First-principles data

Compound & Symmetry & Functional & Bulk modulus [GPa] \\
\hline
Zr$_{2}$TiAu & P4/mmm, #123 & DFT-PBEsol & 125 \\
ordered AlTe$_{0.5}$S$_{0.5}$ & P4/mmm, #123 & DFT-r2SCAN & 64 \\
Zn$_{3}$Ga$_{5}$ & R-3m, #166 & HISS & 65 \\
HfZrCSi & P4/mmm, #123 & DFT-PBEsol & 161 \\
Pb$_{6}$Sn$_{6}$S$_{8}$Te$_{3}$Se & Cm, #8 & PET-OMAD-S (machine-learned potential) & 50 \\
SrAlO$_{3}$ & Pm-3m, #221 & DFT-PBEsol & 162 \\
Ca2AlGeAs & P21/m & SevenNet-0 (machine-learned potential) & 46 \\
Rh3In4 & R-3m & DFT-PBEsol & 141 \\
SnHfSe$_{3}$ & P2$_{1}$/m, #11 & rVV10 & 32 \\
TiPdIn & P-62m & SevenNet-l3i5 (machine-learned potential) & 122 \\
Zr$_{5}$TaZn$_{4}$ & P4/mmm, #123 & MACE-MPA-0 (machine-learned potential) & 106 \\
V$_{6}$Cr$_{3}$MoAl$_{2}$ & I4mm, #107 & DFT-PBEsol & 197 \\
ScBiSe$_{3}$ & Cm, #8 & rVV10 & 38 \\
HfTiZrNi$_{4}$Si$_{4}$ & Imm2, #44 & DFT-r2SCAN & 186 \\
Nd2Bi3SbO8I2 & I4mm & SevenNet-0 (machine-learned potential) & 52 \\
Tl$_{2}$InTiCl$_{6}$ & R-3, #148 & MACE-MPA-0 (machine-learned potential) & 17 \\